| Crystal | System | Functional | Remark | lg of the substrate-to-substrate uptake rate ratio, Ru(0001) divided by AlN, T = 150 °C | lg of the substrate-to-substrate uptake rate ratio, Ru(0001) divided by AlN, T = 250 °C | lg of the substrate-to-substrate uptake rate ratio, Ru(0001) divided by AlN, T = 350 °C |
|---|---|---|---|---|---|---|
| bare Ru(0001) versus AlN(0001), with NH2 on three in four of the top Al atoms and NH3 on the rest | initial uptake of bis(cyclopentadienyl)ruthenium with no inhibitor, precursor at 10 Pa | transition-state theory on r2SCAN+rVV10 (no better than guessing on published processes) | this method missed its lab check on sticking probabilities; first steps on ideal surfaces, not a film's selectivity; this approach missed its lab check on selectivity; uptake on Ru(0001) may be too high | 39.3 | 32.4 | 27.7 |